Relaxed structures from a DFT study of B on C's site next to Ge on Si's site in SiC (P63mc)

They can include metastable forms and reference structures, such as a clean host or a free molecule. Learned potentials proposed many of the starting structures, and made any amorphous part.

A periodic cell (BC199GeSi199, charge -1), relaxed in HSE06:
400
Lattice="15.3638 0 0 -7.6819 13.3055 0 0 0 20.1123" pbc="T T T"
Si 3.067 0.004 0.004
Si 6.145 0.002 0
Si 9.218 0.002 0
Si 12.296 0.004 0.004
Si 7.682 2.662 -0.001
Si 0 5.319 0.001
Si 3.076 5.324 -0.001
Si 6.146 5.323 -0.002
Si 9.217 5.323 -0.002
Si 12.288 5.324 -0.001
Si -4.611 7.984 0
Si -1.537 7.983 0
Si 1.537 7.983 0
Si 4.61 7.984 0
Si 7.682 7.986 -0.001
Si -3.076 10.647 0.002
Si 0 10.645 0
Si 3.075 10.647 0.002
Si 6.15 10.646 0.002
Si 9.213 10.646 0.002
C 3.105 -0.001 1.889
C 6.155 0 1.886
C 9.208 0 1.886
C 12.258 -0.001 1.889
C 1.604 2.717 1.864
C 4.622 2.664 1.885
C 7.682 2.663 1.885
C 10.742 2.664 1.885
C 13.759 2.717 1.864
C -3.083 5.338 1.884
C 0 5.325 1.887
C 3.082 5.338 1.884
C 6.147 5.324 1.884
C 9.216 5.324 1.884
C -4.605 7.976 1.885
C -1.536 7.984 1.886
C 1.536 7.984 1.886
C 4.604 7.976 1.885
C 7.682 7.981 1.886
C -6.125 10.61 1.887
C -3.069 10.642 1.887
C 0 10.644 1.886
C 3.068 10.642 1.887
C 6.124 10.61 1.887
B 7.682 13.252 1.87
Ge 0 1.784 2.517
Si 3.083 1.775 2.51
Si 6.149 1.774 2.512
Si 9.214 1.774 2.512
Si 12.28 1.775 2.51
Si -1.552 4.449 2.51
Si 1.552 4.449 2.51
Si 4.611 4.437 2.512
Si 7.682 4.436 2.512
Si 10.752 4.437 2.512
Si -3.076 7.099 2.513
Si 0 7.096 2.514
Si 3.075 7.099 2.513
Si 6.145 7.097 2.512
Si 9.218 7.097 2.512
Si -4.605 9.745 2.513
Si 4.605 9.745 2.513
Si -1.536 9.757 2.514
Si 1.535 9.757 2.514
Si 7.682 9.762 2.512
Si -6.118 12.393 2.522
Si -3.063 12.421 2.513
Si 0 12.419 2.514
Si 3.063 12.421 2.513
Si 6.118 12.393 2.522
C 3.071 1.774 4.409
C 6.146 1.774 4.407
C 9.217 1.774 4.407
C 12.292 1.774 4.409
C -1.539 4.438 4.407
C 1.539 4.438 4.407
C 4.61 4.436 4.406
C 7.682 4.435 4.406
C 10.754 4.436 4.406
C -3.073 7.096 4.408
C 0 7.097 4.407
C 3.072 7.096 4.408
C 6.145 7.096 4.406
C 9.218 7.096 4.406
C -4.606 9.753 4.408
C -1.536 9.757 4.407
C 1.535 9.757 4.407
C 4.605 9.753 4.408
C 7.682 9.759 4.41
C -6.128 12.408 4.432
C -3.068 12.418 4.408
C 0 12.418 4.408
C 3.067 12.418 4.408
C 6.127 12.408 4.432
C 0 1.792 4.495
Si 6.146 0 5.027
Si 9.218 0 5.027
Si -1.539 2.666 5.045
Si 1.538 2.666 5.045
Si 4.606 2.66 5.026
Si 7.682 2.661 5.026
Si 10.757 2.66 5.026
Si -3.073 5.322 5.027
Si 0 5.32 5.024
Si 3.072 5.322 5.027
Si 6.145 5.323 5.026
Si 9.218 5.323 5.026
Si -4.609 7.983 5.027
Si -1.537 7.983 5.026
Si 1.536 7.983 5.026
Si 4.608 7.983 5.027
Si 7.682 7.987 5.025
Si -6.142 10.644 5.032
Si -3.073 10.645 5.026
Si 0 10.644 5.026
Si 3.073 10.644 5.026
Si 6.141 10.644 5.032
Si -4.608 13.302 5.032
Si 4.607 13.302 5.032
Si 7.682 13.298 5.023
C 3.077 0.002 6.921
C 6.146 0.001 6.916
C 9.217 0.001 6.916
C 12.286 0.002 6.921
C 1.544 2.666 6.931
C 4.611 2.662 6.916
C 7.682 2.662 6.914
C 10.753 2.662 6.916
C 13.819 2.666 6.931
C 0 5.322 6.915
C 3.074 5.323 6.916
C 6.146 5.322 6.914
C 9.218 5.322 6.914
C 12.289 5.323 6.916
C -4.61 7.982 6.916
C -1.537 7.983 6.914
C 1.536 7.983 6.914
C 4.609 7.982 6.916
C 7.682 7.982 6.915
C -3.073 10.644 6.915
C 0 10.645 6.914
C 3.072 10.644 6.915
C 6.145 10.639 6.922
C 9.219 10.639 6.922
C 7.682 13.3 6.922
Si 1.536 0.886 7.544
Si 4.61 0.888 7.544
Si 7.682 0.887 7.542
Si 10.754 0.888 7.544
Si 13.828 0.886 7.544
Si 0 3.548 7.546
Si 3.076 3.55 7.549
Si 6.146 3.548 7.541
Si 9.218 3.548 7.541
Si 12.287 3.55 7.549
Si -1.537 6.209 7.541
Si 1.536 6.209 7.541
Si 4.609 6.209 7.542
Si 7.682 6.209 7.541
Si 10.754 6.209 7.542
Si -3.073 8.87 7.541
Si 0 8.87 7.541
Si 3.073 8.87 7.541
Si 6.146 8.869 7.544
Si 9.218 8.869 7.544
Si -4.61 11.532 7.543
Si -1.537 11.532 7.541
Si 1.536 11.532 7.541
Si 4.61 11.532 7.543
Si 7.682 11.53 7.545
C 1.537 0.887 9.438
C 4.61 0.889 9.437
C 7.682 0.888 9.435
C 10.753 0.889 9.437
C 13.827 0.887 9.438
C 0 3.549 9.438
C 3.076 3.55 9.44
C 6.146 3.549 9.435
C 9.217 3.549 9.435
C 12.288 3.55 9.44
C -1.537 6.209 9.435
C 1.537 6.209 9.435
C 4.61 6.209 9.435
C 7.682 6.209 9.434
C 10.754 6.209 9.435
C -3.073 8.87 9.434
C 0 8.871 9.434
C 3.073 8.87 9.434
C 6.145 8.868 9.437
C 9.218 8.868 9.437
C -4.609 11.531 9.436
C -1.536 11.532 9.434
C 1.536 11.532 9.434
C 4.608 11.531 9.436
C 7.682 11.53 9.438
Si 0 0 10.055
Si 3.073 0 10.055
Si 6.146 0.001 10.055
Si 9.218 0.001 10.055
Si 12.29 0 10.055
Si -1.538 2.661 10.056
Si 1.537 2.661 10.056
Si 4.611 2.662 10.057
Si 7.682 2.662 10.055
Si 10.753 2.662 10.057
Si -3.074 5.323 10.056
Si 0 5.323 10.055
Si 3.073 5.323 10.056
Si 6.146 5.322 10.055
Si 9.218 5.322 10.055
Si -4.61 7.983 10.055
Si -1.537 7.983 10.055
Si 1.536 7.983 10.055
Si 4.609 7.983 10.055
Si 7.682 7.982 10.056
Si -6.146 10.644 10.055
Si -3.073 10.645 10.054
Si 0 10.645 10.055
Si 3.072 10.645 10.054
Si 6.145 10.644 10.055
C 0 0 11.941
C 3.074 0 11.941
C 6.146 0 11.941
C 9.217 0 11.941
C 12.29 0 11.941
C -1.537 2.662 11.941
C 1.537 2.662 11.941
C 4.61 2.662 11.943
C 7.682 2.662 11.941
C 10.753 2.662 11.943
C -3.073 5.324 11.942
C 0 5.324 11.941
C 3.073 5.324 11.942
C 6.145 5.323 11.941
C 9.218 5.323 11.941
C -4.609 7.983 11.941
C -1.536 7.984 11.941
C 1.536 7.984 11.941
C 4.608 7.983 11.941
C 7.682 7.983 11.942
C -6.145 10.644 11.941
C -3.072 10.644 11.94
C 0 10.645 11.941
C 3.072 10.644 11.94
C 6.145 10.644 11.941
Si 0 1.774 12.569
Si 3.073 1.774 12.57
Si 6.146 1.774 12.571
Si 9.218 1.774 12.57
Si 12.291 1.774 12.57
Si -1.537 4.436 12.569
Si 1.536 4.436 12.569
Si 4.609 4.436 12.571
Si 7.682 4.436 12.57
Si 10.754 4.436 12.57
Si -3.073 7.097 12.57
Si 0 7.097 12.571
Si 3.072 7.097 12.57
Si 6.145 7.097 12.57
Si 9.218 7.097 12.57
Si -4.608 9.757 12.569
Si -1.536 9.758 12.57
Si 1.536 9.758 12.57
Si 4.608 9.757 12.569
Si 7.682 9.758 12.569
Si -6.146 12.419 12.569
Si -3.072 12.418 12.569
Si 0 12.418 12.571
Si 3.072 12.418 12.569
Si 6.145 12.419 12.569
C 0 1.775 14.458
C 3.073 1.775 14.459
C 6.146 1.774 14.461
C 9.217 1.774 14.461
C 12.29 1.775 14.459
C -1.537 4.438 14.459
C 1.536 4.438 14.459
C 4.609 4.436 14.461
C 7.682 4.436 14.461
C 10.754 4.436 14.461
C -3.073 7.098 14.461
C 0 7.097 14.462
C 3.072 7.098 14.461
C 6.145 7.097 14.461
C 9.218 7.097 14.461
C -4.607 9.757 14.458
C -1.536 9.758 14.462
C 1.536 9.758 14.462
C 4.607 9.757 14.458
C 7.682 9.758 14.459
C -6.145 12.419 14.458
C -3.071 12.418 14.459
C 0 12.418 14.461
C 3.071 12.418 14.459
C 6.145 12.419 14.458
Si 0 0 15.082
Si 3.074 -0.001 15.08
Si 6.145 0 15.084
Si 9.218 0 15.084
Si 12.29 -0.001 15.08
Si -1.536 2.663 15.08
Si 1.536 2.663 15.08
Si 4.609 2.661 15.082
Si 7.682 2.661 15.083
Si 10.754 2.661 15.082
Si -3.073 5.324 15.082
Si 0 5.323 15.084
Si 3.072 5.324 15.082
Si 6.145 5.323 15.083
Si 9.218 5.323 15.083
Si -4.609 7.984 15.083
Si -1.537 7.984 15.084
Si 1.536 7.984 15.084
Si 4.608 7.984 15.083
Si 7.682 7.985 15.083
Si -6.144 10.644 15.079
Si -3.073 10.645 15.084
Si 0 10.645 15.085
Si 3.072 10.645 15.084
Si 6.143 10.644 15.079
C 0 0 16.961
C 3.076 -0.001 16.96
C 6.146 0 16.968
C 9.217 0 16.968
C 12.287 -0.001 16.96
C -1.538 2.666 16.96
C 1.537 2.666 16.96
C 4.61 2.661 16.965
C 7.682 2.662 16.968
C 10.753 2.661 16.965
C -3.073 5.325 16.966
C 0 5.323 16.968
C 3.073 5.325 16.966
C 6.146 5.323 16.968
C 9.218 5.323 16.968
C -4.609 7.984 16.967
C -1.537 7.984 16.969
C 1.536 7.984 16.969
C 4.608 7.984 16.967
C 7.682 7.984 16.967
C -6.142 10.642 16.958
C -3.073 10.645 16.969
C 0 10.645 16.97
C 3.072 10.645 16.969
C 6.141 10.642 16.958
Si 1.541 0.891 17.589
Si 4.608 0.887 17.599
Si 7.682 0.887 17.599
Si 10.755 0.887 17.599
Si 13.822 0.891 17.589
Si 0 3.547 17.598
Si 6.145 3.549 17.598
Si 9.218 3.549 17.598
Si 3.074 3.55 17.594
Si 12.289 3.55 17.594
Si -1.537 6.209 17.599
Si 1.536 6.209 17.599
Si 4.609 6.211 17.598
Si 7.682 6.211 17.598
Si 10.754 6.211 17.598
Si -3.073 8.871 17.6
Si 0 8.871 17.6
Si 3.073 8.871 17.6
Si 6.145 8.872 17.598
Si 9.218 8.872 17.598
Si -4.611 11.533 17.599
Si -1.537 11.532 17.6
Si 1.537 11.532 17.6
Si 4.611 11.533 17.599
Si 7.682 11.524 17.586
C 1.55 0.896 19.461
C 4.611 0.888 19.488
C 7.682 0.888 19.488
C 10.752 0.888 19.488
C 13.814 0.896 19.461
C 0 3.548 19.489
C 6.147 3.55 19.488
C 9.216 3.55 19.488
C 3.081 3.555 19.479
C 12.283 3.555 19.479
C -1.537 6.21 19.49
C 1.536 6.21 19.49
C 4.61 6.211 19.487
C 7.682 6.21 19.488
C 10.753 6.211 19.487
C -3.073 8.871 19.49
C 0 8.871 19.491
C 3.072 8.871 19.49
C 6.144 8.868 19.487
C 9.22 8.868 19.487
C -4.61 11.532 19.489
C -1.537 11.532 19.49
C 1.536 11.532 19.49
C 4.61 11.532 19.489
C 7.682 11.51 19.455
Si 1.546 2.662 20.105
Si 4.61 2.662 20.11
Si 10.753 2.662 20.11
Si 13.817 2.662 20.104
Si 7.682 13.298 20.08

A periodic cell (BC199GeSi199, charge +1, net moment 2 μB), relaxed in DD-r2SCAN (15.1% exact exchange):
400
Lattice="15.3472 0 0 -7.6736 13.291 0 0 0 20.0951" pbc="T T T"
B 7.673 13.235 1.805
C 3.081 0.007 1.88
C 6.142 0.004 1.881
C 9.204 0.004 1.881
C 12.266 0.007 1.881
C 1.598 2.69 1.854
C 4.616 2.661 1.882
C 7.673 2.66 1.882
C 10.731 2.661 1.882
C 13.748 2.69 1.854
C 0 5.315 1.884
C 3.079 5.323 1.88
C 6.141 5.318 1.882
C 9.206 5.318 1.882
C 12.268 5.323 1.88
C -1.535 7.975 1.883
C 1.535 7.975 1.883
C 4.606 7.972 1.881
C 7.673 7.974 1.883
C 10.74 7.972 1.881
C -3.069 10.633 1.883
C 0 10.633 1.883
C 3.068 10.633 1.883
C 6.138 10.617 1.878
C 9.208 10.617 1.878
Si 3.094 1.78 2.52
Si 6.145 1.775 2.514
Si 9.201 1.775 2.514
Si 12.253 1.78 2.52
Si 4.611 4.433 2.514
Si 7.673 4.431 2.513
Si 10.736 4.433 2.514
Si -1.544 4.454 2.518
Si 1.544 4.454 2.518
Si -3.068 7.093 2.516
Si 0 7.092 2.514
Si 3.067 7.093 2.516
Si 6.14 7.086 2.514
Si 9.206 7.086 2.514
Si -4.588 9.735 2.52
Si -1.531 9.745 2.514
Si 1.53 9.745 2.514
Si 4.588 9.735 2.52
Si 7.673 9.736 2.522
Si -3.051 12.398 2.52
Si 0 12.401 2.516
Si 3.051 12.398 2.52
Ge 0 1.833 2.564
Si -6.056 12.354 2.575
Si 6.056 12.354 2.575
C 3.07 1.773 4.408
C 6.14 1.773 4.404
C 9.207 1.773 4.404
C 12.277 1.773 4.408
C -1.536 4.43 4.404
C 1.536 4.43 4.404
C 4.605 4.431 4.403
C 7.673 4.431 4.402
C 10.742 4.431 4.403
C -3.069 7.089 4.403
C 0 7.088 4.403
C 3.069 7.089 4.403
C 6.139 7.088 4.403
C 9.208 7.088 4.403
C -4.603 9.745 4.405
C -1.535 9.746 4.403
C 1.534 9.746 4.403
C 4.602 9.744 4.405
C 7.673 9.746 4.409
C -6.123 12.395 4.434
C -3.067 12.405 4.405
C 0 12.404 4.403
C 3.066 12.405 4.405
C 6.122 12.395 4.434
C 0 1.785 4.493
Si 3.082 0.006 5.045
Si 6.142 0.003 5.029
Si 9.204 0.003 5.029
Si 12.264 0.006 5.045
Si 4.609 2.661 5.03
Si 7.673 2.66 5.027
Si 10.738 2.661 5.03
Si 0 5.317 5.03
Si 3.073 5.317 5.029
Si 6.14 5.316 5.027
Si 9.206 5.316 5.027
Si 12.273 5.317 5.029
Si -1.535 7.974 5.028
Si 1.534 7.974 5.028
Si 4.605 7.97 5.029
Si 7.673 7.97 5.03
Si 10.742 7.97 5.029
Si -3.067 10.631 5.031
Si 0 10.633 5.028
Si 3.067 10.631 5.031
Si 6.137 10.618 5.045
Si 9.21 10.618 5.045
Si 1.55 2.667 5.057
Si 13.797 2.667 5.057
Si 7.673 13.283 5.052
C 3.073 0.002 6.919
C 6.139 0 6.91
C 9.207 0 6.91
C 12.274 0.002 6.919
C 1.541 2.662 6.927
C 4.606 2.659 6.911
C 7.673 2.659 6.909
C 10.741 2.659 6.911
C 13.806 2.662 6.927
C -3.071 5.317 6.91
C 0 5.316 6.91
C 3.07 5.317 6.91
C 6.139 5.316 6.909
C 9.208 5.316 6.909
C -4.604 7.974 6.909
C -1.535 7.974 6.908
C 1.534 7.974 6.908
C 4.604 7.974 6.909
C 7.673 7.973 6.911
C -3.069 10.633 6.91
C 0 10.633 6.908
C 3.069 10.633 6.91
C 6.138 10.628 6.919
C 9.209 10.628 6.919
C 7.673 13.286 6.922
Si 1.537 0.887 7.549
Si 4.608 0.889 7.545
Si 7.673 0.887 7.54
Si 10.738 0.889 7.545
Si 13.809 0.887 7.549
Si 0 3.547 7.547
Si 3.075 3.548 7.549
Si 6.14 3.545 7.54
Si 9.206 3.545 7.54
Si 12.271 3.548 7.549
Si -1.536 6.203 7.54
Si 1.535 6.203 7.54
Si 4.605 6.202 7.54
Si 7.673 6.201 7.54
Si 10.742 6.202 7.54
Si -3.069 8.86 7.54
Si 0 8.861 7.539
Si 3.069 8.86 7.54
Si 6.138 8.855 7.545
Si 9.208 8.855 7.545
Si -4.602 11.517 7.544
Si -1.534 11.519 7.54
Si 1.533 11.519 7.54
Si 4.602 11.517 7.544
Si 7.673 11.513 7.551
C 1.535 0.886 9.432
C 4.605 0.887 9.43
C 7.673 0.887 9.427
C 10.741 0.887 9.43
C 13.812 0.886 9.432
C 0 3.545 9.432
C 3.072 3.546 9.433
C 6.139 3.545 9.428
C 9.207 3.545 9.428
C 12.275 3.546 9.433
C -1.535 6.203 9.427
C 1.535 6.203 9.427
C 4.604 6.202 9.427
C 7.673 6.202 9.428
C 10.742 6.202 9.427
C -3.07 8.86 9.427
C 0 8.861 9.427
C 3.069 8.86 9.427
C 6.139 8.859 9.43
C 9.208 8.859 9.43
C -4.604 11.518 9.429
C -1.535 11.519 9.427
C 1.534 11.519 9.427
C 4.603 11.518 9.429
C 7.673 11.517 9.433
Si 6.14 0 10.05
Si 9.207 0 10.05
Si 7.673 2.659 10.049
Si 0 5.318 10.05
Si 6.139 5.316 10.049
Si 9.208 5.316 10.049
Si -4.604 7.974 10.05
Si -1.535 7.975 10.049
Si 1.534 7.975 10.049
Si 4.603 7.974 10.05
Si -3.068 10.632 10.049
Si 0 10.633 10.049
Si 3.068 10.632 10.049
Si 0 -0.001 10.052
Si 3.071 0 10.051
Si 12.276 0 10.051
Si -1.536 2.66 10.051
Si 1.536 2.66 10.051
Si 4.606 2.659 10.052
Si 10.74 2.659 10.052
Si -3.071 5.318 10.051
Si 3.07 5.318 10.051
Si 7.673 7.973 10.051
Si -6.138 10.631 10.051
Si 6.138 10.631 10.051
C 0 0 11.931
C 3.071 0 11.931
C 6.14 0 11.931
C 9.207 0 11.931
C 12.276 0 11.931
C -1.536 2.659 11.932
C 1.535 2.659 11.932
C 4.605 2.659 11.933
C 7.673 2.658 11.932
C 10.741 2.659 11.933
C -3.07 5.318 11.932
C 0 5.318 11.931
C 3.07 5.318 11.932
C 6.139 5.317 11.932
C 9.208 5.317 11.932
C -4.604 7.974 11.931
C -1.535 7.975 11.931
C 1.534 7.975 11.931
C 4.603 7.974 11.931
C 7.673 7.974 11.932
C -6.138 10.632 11.931
C -3.068 10.632 11.93
C 0 10.633 11.931
C 3.068 10.632 11.93
C 6.138 10.632 11.931
Si 0 1.773 12.557
Si 3.07 1.773 12.558
Si 6.139 1.772 12.56
Si 9.207 1.772 12.56
Si 12.276 1.773 12.558
Si -1.535 4.433 12.558
Si 1.535 4.433 12.558
Si 4.604 4.431 12.56
Si 7.673 4.431 12.56
Si 10.742 4.431 12.56
Si -3.069 7.089 12.559
Si 0 7.09 12.559
Si 3.069 7.089 12.559
Si 6.138 7.088 12.56
Si 9.208 7.088 12.56
Si -4.603 9.746 12.557
Si -1.534 9.747 12.559
Si 1.534 9.747 12.559
Si 4.602 9.746 12.557
Si 7.673 9.746 12.558
Si -6.138 12.405 12.556
Si -3.068 12.404 12.558
Si 0 12.405 12.56
Si 3.067 12.404 12.558
Si 6.138 12.405 12.556
C 0 1.774 14.444
C 3.07 1.773 14.446
C 6.139 1.772 14.449
C 9.207 1.772 14.449
C 12.277 1.773 14.446
C -1.535 4.434 14.446
C 1.534 4.434 14.446
C 4.604 4.431 14.449
C 7.673 4.431 14.449
C 10.743 4.431 14.449
C -3.069 7.09 14.449
C 0 7.09 14.449
C 3.069 7.09 14.449
C 6.138 7.089 14.449
C 9.208 7.089 14.449
C -4.602 9.746 14.445
C -1.534 9.747 14.449
C 1.534 9.747 14.449
C 4.601 9.746 14.445
C 7.673 9.746 14.446
C -6.138 12.405 14.444
C -3.067 12.404 14.446
C 0 12.405 14.449
C 3.067 12.404 14.446
C 6.137 12.405 14.444
Si 0 0 15.058
Si 3.072 -0.001 15.06
Si 6.139 0 15.068
Si 9.207 0 15.068
Si 12.274 -0.001 15.06
Si -1.535 2.662 15.06
Si 1.535 2.662 15.06
Si 4.605 2.658 15.066
Si 7.673 2.658 15.068
Si 10.742 2.658 15.066
Si -3.07 5.318 15.066
Si 0 5.318 15.066
Si 3.069 5.318 15.066
Si 6.139 5.317 15.068
Si 9.208 5.317 15.068
Si -4.604 7.975 15.067
Si -1.535 7.975 15.069
Si 1.534 7.975 15.069
Si 4.603 7.975 15.067
Si 7.673 7.975 15.067
Si -6.136 10.631 15.059
Si -3.068 10.632 15.067
Si 0 10.633 15.069
Si 3.068 10.632 15.067
Si 6.135 10.631 15.059
C 0 0 16.941
C -1.536 2.665 16.941
C 1.536 2.665 16.941
C -6.134 10.629 16.94
C 6.133 10.629 16.94
C -4.599 13.289 16.942
C 4.598 13.289 16.942
C 6.139 0 16.954
C 9.207 0 16.954
C 4.606 2.658 16.951
C 7.673 2.659 16.954
C 10.741 2.658 16.951
C -3.07 5.319 16.951
C 0 5.318 16.952
C 3.07 5.319 16.951
C 6.139 5.317 16.954
C 9.208 5.317 16.954
C -4.604 7.975 16.953
C -1.535 7.975 16.954
C 1.534 7.975 16.954
C 4.603 7.975 16.953
C 7.673 7.975 16.952
C -3.069 10.633 16.953
C 0 10.633 16.955
C 3.068 10.633 16.953
Si 7.673 11.506 17.548
Si 1.544 0.891 17.551
Si 4.605 0.887 17.576
Si 7.673 0.887 17.579
Si 10.741 0.887 17.576
Si 13.803 0.891 17.551
Si 0 3.546 17.571
Si 3.073 3.547 17.572
Si 6.139 3.545 17.579
Si 9.207 3.545 17.579
Si 12.274 3.547 17.572
Si -1.535 6.203 17.579
Si 1.535 6.203 17.579
Si 4.605 6.203 17.578
Si 7.673 6.203 17.58
Si 10.742 6.203 17.578
Si -3.069 8.861 17.579
Si 0 8.861 17.581
Si 3.069 8.861 17.579
Si 6.138 8.86 17.576
Si 9.209 8.86 17.576
Si -4.604 11.519 17.572
Si -1.534 11.519 17.58
Si 1.534 11.519 17.58
Si 4.603 11.519 17.572
C 1.553 0.897 19.431
C 13.794 0.897 19.431
C 7.673 11.493 19.424
C 4.605 0.886 19.471
C 7.673 0.887 19.472
C 10.742 0.886 19.471
C 0 3.544 19.468
C 3.076 3.549 19.463
C 6.14 3.545 19.471
C 9.207 3.545 19.471
C 12.27 3.549 19.463
C -1.535 6.203 19.472
C 1.534 6.203 19.472
C 4.605 6.204 19.471
C 7.673 6.204 19.472
C 10.741 6.204 19.471
C -3.069 8.861 19.473
C 0 8.861 19.473
C 3.069 8.861 19.473
C 6.138 8.86 19.47
C 9.209 8.86 19.47
C -4.605 11.52 19.469
C -1.535 11.519 19.473
C 1.534 11.519 19.473
C 4.604 11.52 19.469
Si 7.673 13.285 19.981
Si 3.067 0 20.079
Si 6.14 0 20.089
Si 9.207 0 20.089
Si 12.279 0 20.079
Si 1.543 2.661 20.066
Si 4.607 2.659 20.089
Si 7.673 2.659 20.092
Si 10.74 2.659 20.089
Si 13.804 2.661 20.066
Si -3.072 5.319 20.087
Si 0 5.317 20.089
Si 3.071 5.319 20.087
Si 6.139 5.318 20.091
Si 9.207 5.318 20.091
Si -4.604 7.975 20.088
Si -1.535 7.975 20.091
Si 1.534 7.975 20.091
Si 4.603 7.975 20.088
Si 7.673 7.976 20.09
Si -6.14 10.634 20.077
Si -3.069 10.633 20.089
Si 0 10.633 20.091
Si 3.068 10.633 20.089
Si 6.139 10.634 20.077
